V_O defect in the vicinity of the interface between Al2O3 and the In-terminated (001) surface of InP, 0.7 Å into the amorphous Al2O3 from interface 2, the lower cation-terminated (001) face of InP against Al2O3, at a site bonded to 2 Al + 1 In
functional: HISS
remark: one site in one model; a lower structure may be missing; the same calculation in HSE06 missed its lab check
(+2/0) charge transition level above the VBM of InP: 0.45 eV